Simulation summary

Calculations on K₄Au₄Se₃S (Pm) with HSE12 (remark: doubtful: it includes the strain energy of another functional's geometry) yield an energy of mixing from KAuS and KAuSe in the Pnma structure of -0.333 meV/atom.